Ge dangling bond (backed by two Ge and one Si) with added SH near the interface of SiO2 on relaxed Si0.25Ge0.75(001), within Si0.25Ge0.75, 0.5 Å from interface no. 2
functional: HISS
remark: one site in one model; the site was built around H, so may be tight; a lower structure may be missing; its depth differs with its charge; not checked against measurements
passivation reaction energy (negative if exothermic) exchanging atoms with orthorhombic S8 and H2 molecules (Fermi level at mid-gap of Si0.25Ge0.75): -0.94 eV
passivation reaction energy (negative if exothermic) from H2S, releasing 1/2 H2 (Fermi level at mid-gap of Si0.25Ge0.75): -0.44 eV

SH-treated C dangling bond (Si3 back-bonded) near the SiO2/4H-SiC interface on the polar faces, 1.0 Å from the SiO2/4H-SiC(000-1) C-face interface (interface 2), on the 4H-SiC side
functional: DFT (r2SCAN)
remark: one site in one model; the site was built around H, so may be tight; a lower structure may be missing; its depth differs with its charge; not checked against measurements
passivation reaction energy (negative if exothermic) exchanging atoms with orthorhombic S8 and H2 molecules (Fermi level at mid-gap of 4H-SiC): 0.45 eV
passivation reaction energy (negative if exothermic) from H2S, releasing 1/2 H2 (Fermi level at mid-gap of 4H-SiC): 0.74 eV